Computed values

r2SCAN+rVV10 shifted to the HSE06 gap gives C5H8NO3PS in P21/c an onset of direct absorption at 1 per μm of 3.68 eV, a calculated onset above band gap of 0.09 eV, an onset of direct absorption at 10 per μm of 5.51 eV, a direct absorption at 589 nm of 0.00 per μm and an efficiency of an ideal solar cell 0.5 μm thick by direct absorption of 0.6 %. r2SCAN shifted to the HSE06 gap predicts that SrLa₂SnO₆ in No. 148 has an onset of direct absorption at 1 per μm of 5.86 eV, a calculated onset above band gap of 0.51 eV, an onset of direct absorption at 10 per μm of 6.04 eV, a direct absorption at 589 nm of 0.00 per μm and an efficiency of an ideal solar cell 0.5 μm thick by direct absorption of 0.0 %. r2SCAN+rVV10 shifted to the HSE06 gap predicts that C₂₂H₁₈N₂O₄ in No. 2 has an onset of direct absorption at 1 per μm of 3.72 eV, a calculated onset above band gap of 0.23 eV, an onset of direct absorption at 10 per μm of 3.90 eV, a direct absorption at 589 nm of 0.00 per μm and an efficiency of an ideal solar cell 0.5 μm thick by direct absorption of 0.4 %. r2SCAN+rVV10 shifted to the HSE06 gap predicts that C₁₀H₁₀N₁₂O₂Zn in No. 14 has an onset of direct absorption at 1 per μm of 4.22 eV, a calculated onset above band gap of 0.18 eV, an onset of direct absorption at 10 per μm of 4.48 eV, a direct absorption at 589 nm of 0.00 per μm and an efficiency of an ideal solar cell 0.5 μm thick by direct absorption of 0.0 %. r2SCAN shifted to the HSE06 gap predicts that CuU₂Si₂O₁₀(OH)₂·6H₂O in No. 2 has an onset of direct absorption at 1 per μm of 4.83 eV, a calculated onset above band gap of 0.69 eV, an onset of direct absorption at 10 per μm of 4.94 eV, a direct absorption at 589 nm of 0.00 per μm and an efficiency of an ideal solar cell 0.5 μm thick by direct absorption of 0.0 %. r2SCAN shifted to the HSE06 gap gives K₃Ba₂OsO₆ in No. 12 an onset of direct absorption at 1 per μm of 2.91 eV, a calculated onset above band gap of 0.16 eV, an onset of direct absorption at 10 per μm of 2.98 eV, a direct absorption at 589 nm of 0.00 per μm and an efficiency of an ideal solar cell 0.5 μm thick by direct absorption of 3.4 %. r2SCAN+rVV10 shifted to the HSE06 gap gives RbNaTe in P4/nmm an onset of direct absorption at 1 per μm of 2.89 eV, a calculated onset above band gap of 0.07 eV, an onset of direct absorption at 10 per μm of 3.86 eV, a direct absorption at 589 nm of 0.00 per μm and an efficiency of an ideal solar cell 0.5 μm thick by direct absorption of 5.6 %. r2SCAN+rVV10 shifted to the HSE06 gap gives C₁₉H₁₅N₃ in No. 2 an onset of direct absorption at 1 per μm of 3.79 eV, a calculated onset above band gap of 0.04 eV, an onset of direct absorption at 10 per μm of 3.83 eV, a direct absorption at 589 nm of 0.00 per μm and an efficiency of an ideal solar cell 0.5 μm thick by direct absorption of 0.3 %. r2SCAN+U shifted to the HSE06 gap predicts that KLi₂CeCl₆ in No. 146 has an onset of direct absorption at 1 per μm of 6.50 eV, a calculated onset above band gap of 1.65 eV, an onset of direct absorption at 10 per μm of 6.77 eV, a direct absorption at 589 nm of 0.00 per μm and an efficiency of an ideal solar cell 0.5 μm thick by direct absorption of 0.0 %. r2SCAN shifted to the HSE06 gap gives Na₃PdIn₃O₈ in No. 166 an onset of direct absorption at 1 per μm of 3.92 eV, a calculated onset above band gap of 0.62 eV, an onset of direct absorption at 10 per μm of 4.45 eV, a direct absorption at 589 nm of 0.00 per μm and an efficiency of an ideal solar cell 0.5 μm thick by direct absorption of 0.1 %. r2SCAN+U shifted to the HSE06 gap gives ZnMnP₂O₇ in No. 2 an onset of direct absorption at 1 per μm of 6.22 eV, a calculated onset above band gap of 1.19 eV, an onset of direct absorption at 10 per μm of 7.77 eV, a direct absorption at 589 nm of 0.00 per μm and an efficiency of an ideal solar cell 0.5 μm thick by direct absorption of 0.0 %. r2SCAN shifted to the HSE06 gap+SOC predicts that MgPo(BO₃)₂ in No. 148 has an onset of direct absorption at 1 per μm of 3.99 eV, a calculated onset above band gap of 0.13 eV, an onset of direct absorption at 10 per μm of 3.99 eV, a direct absorption at 589 nm of 0.00 per μm and an efficiency of an ideal solar cell 0.5 μm thick by direct absorption of 0.0 %. r2SCAN shifted to the HSE06 gap predicts that Ba₄HfTi₃O₁₂ in No. 107 has an onset of direct absorption at 1 per μm of 3.92 eV, a calculated onset above band gap of 0.33 eV, an onset of direct absorption at 10 per μm of 4.34 eV, a direct absorption at 589 nm of 0.00 per μm and an efficiency of an ideal solar cell 0.5 μm thick by direct absorption of 0.1 %. r2SCAN+rVV10 shifted to the HSE06 gap gives C₁₅H₁₇NO₄ in No. 2 an onset of direct absorption at 1 per μm of 4.02 eV, a calculated onset above band gap of 0.11 eV, an onset of direct absorption at 10 per μm of 4.35 eV, a direct absorption at 589 nm of 0.00 per μm and an efficiency of an ideal solar cell 0.5 μm thick by direct absorption of 0.0 %. r2SCAN shifted to the HSE06 gap gives Na₃Sc(BO₃)₂ in No. 14 an onset of direct absorption at 1 per μm of 6.20 eV, a calculated onset above band gap of 0.64 eV, an onset of direct absorption at 10 per μm of 6.51 eV, a direct absorption at 589 nm of 0.00 per μm and an efficiency of an ideal solar cell 0.5 μm thick by direct absorption of 0.0 %. r2SCAN+rVV10 shifted to the HSE06 gap predicts that CaMg₅Cl₁₂ in No. 12 has an onset of direct absorption at 1 per μm of 6.95 eV, a calculated onset above band gap of 0.11 eV, an onset of direct absorption at 10 per μm of 7.60 eV, a direct absorption at 589 nm of 0.00 per μm and an efficiency of an ideal solar cell 0.5 μm thick by direct absorption of 0.0 %. r2SCAN+rVV10 shifted to the HSE06 gap gives C₅H₈N₆OS₂ in No. 2 an onset of direct absorption at 1 per μm of 3.11 eV, a calculated onset above band gap of 0.04 eV, an onset of direct absorption at 10 per μm of 3.12 eV, a direct absorption at 589 nm of 0.00 per μm and an efficiency of an ideal solar cell 0.5 μm thick by direct absorption of 3.3 %. r2SCAN+rVV10 shifted to the HSE06 gap gives Cs₈Br₃Cl₄F in No. 12 an onset of direct absorption at 1 per μm of 5.91 eV, a calculated onset above band gap of 0.14 eV, an onset of direct absorption at 10 per μm of 6.43 eV, a direct absorption at 589 nm of 0.00 per μm and an efficiency of an ideal solar cell 0.5 μm thick by direct absorption of 0.0 %. r2SCAN shifted to the HSE06 gap gives Tm(SeO₃)Cl in No. 62 (remark: 4f levels left out) an onset of direct absorption at 1 per μm of 6.09 eV, a calculated onset above band gap of 0.08 eV, an onset of direct absorption at 10 per μm of 6.13 eV, a direct absorption at 589 nm of 0.00 per μm and an efficiency of an ideal solar cell 0.5 μm thick by direct absorption of 0.0 %. r2SCAN shifted to the HSE06 gap predicts that SrScF₅ in No. 71 has an onset of direct absorption at 1 per μm of 9.41 eV, a calculated onset above band gap of 0.40 eV, an onset of direct absorption at 10 per μm of 9.46 eV, a direct absorption at 589 nm of 0.00 per μm and an efficiency of an ideal solar cell 0.5 μm thick by direct absorption of 0.0 %. r2SCAN shifted to the HSE06 gap predicts that SbOCl in P21/c has an onset of direct absorption at 1 per μm of 4.43 eV, a calculated onset above band gap of 0.21 eV, an onset of direct absorption at 10 per μm of 4.60 eV, a direct absorption at 589 nm of 0.00 per μm and an efficiency of an ideal solar cell 0.5 μm thick by direct absorption of 0.0 %. r2SCAN+rVV10 shifted to the HSE06 gap gives C₅H₆N₄ in No. 2 an onset of direct absorption at 1 per μm of 4.11 eV, a calculated onset above band gap of 0.11 eV, an onset of direct absorption at 10 per μm of 4.21 eV, a direct absorption at 589 nm of 0.00 per μm and an efficiency of an ideal solar cell 0.5 μm thick by direct absorption of 0.0 %. r2SCAN shifted to the HSE06 gap gives SrGaNpO₆ in No. 163 an onset of direct absorption at 1 per μm of 3.06 eV, a calculated onset above band gap of 0.09 eV, an onset of direct absorption at 10 per μm of 3.96 eV, a direct absorption at 589 nm of 0.00 per μm and an efficiency of an ideal solar cell 0.5 μm thick by direct absorption of 3.3 %. r2SCAN shifted to the HSE06 gap gives LaRh(BO3)2 in R-3 an onset of direct absorption at 1 per μm of 4.04 eV, a calculated onset above band gap of 0.24 eV, an onset of direct absorption at 10 per μm of 4.31 eV, a direct absorption at 589 nm of 0.00 per μm and an efficiency of an ideal solar cell 0.5 μm thick by direct absorption of 0.0 %. r2SCAN shifted to the HSE06 gap gives Hf₂ON₂ in No. 1 an onset of direct absorption at 1 per μm of 3.71 eV, a calculated onset above band gap of 0.55 eV, an onset of direct absorption at 10 per μm of 4.24 eV, a direct absorption at 589 nm of 0.00 per μm and an efficiency of an ideal solar cell 0.5 μm thick by direct absorption of 1.0 %. r2SCAN+rVV10 shifted to the HSE06 gap gives Mg(ClO4)2·4H2O in C2/m an onset of direct absorption at 1 per μm of 8.41 eV, a calculated onset above band gap of 0.77 eV, an onset of direct absorption at 10 per μm of 9.49 eV, a direct absorption at 589 nm of 0.00 per μm and an efficiency of an ideal solar cell 0.5 μm thick by direct absorption of 0.0 %. r2SCAN+U shifted to the HSE06 gap gives K₃SrNi₂F₉ in No. 164 an onset of direct absorption at 1 per μm of 6.80 eV, a calculated onset above band gap of 0.28 eV, an onset of direct absorption at 10 per μm of 6.85 eV, a direct absorption at 589 nm of 0.00 per μm and an efficiency of an ideal solar cell 0.5 μm thick by direct absorption of 0.0 %. r2SCAN shifted to the HSE06 gap gives FrLiCm2O4 in Cmcm an onset of direct absorption at 1 per μm of 4.14 eV, a calculated onset above band gap of 0.14 eV, an onset of direct absorption at 10 per μm of 4.61 eV, a direct absorption at 589 nm of 0.00 per μm and an efficiency of an ideal solar cell 0.5 μm thick by direct absorption of 0.0 %. r2SCAN shifted to the HSE06 gap gives Ca₃AlN₃ in No. 14 an onset of direct absorption at 1 per μm of 3.86 eV, a calculated onset above band gap of 0.22 eV, an onset of direct absorption at 10 per μm of 3.97 eV, a direct absorption at 589 nm of 0.00 per μm and an efficiency of an ideal solar cell 0.5 μm thick by direct absorption of 0.2 %. r2SCAN+rVV10 shifted to the HSE06 gap gives Ga2Se3 in I41md an onset of direct absorption at 1 per μm of 2.86 eV, a calculated onset above band gap of 0.05 eV, an onset of direct absorption at 10 per μm of 3.65 eV, a direct absorption at 589 nm of 0.00 per μm and an efficiency of an ideal solar cell 0.5 μm thick by direct absorption of 5.9 %. r2SCAN shifted to the HSE06 gap predicts that K3ZnF5 in I4/mcm has an onset of direct absorption at 1 per μm of 6.69 eV, a calculated onset above band gap of 0.16 eV, an onset of direct absorption at 10 per μm of 8.21 eV, a direct absorption at 589 nm of 0.00 per μm and an efficiency of an ideal solar cell 0.5 μm thick by direct absorption of 0.0 %. r2SCAN shifted to the HSE06 gap predicts that SnP₂O₆ in No. 9 has an onset of direct absorption at 1 per μm of 5.20 eV, a calculated onset above band gap of 0.26 eV, an onset of direct absorption at 10 per μm of 5.51 eV, a direct absorption at 589 nm of 0.00 per μm and an efficiency of an ideal solar cell 0.5 μm thick by direct absorption of 0.0 %.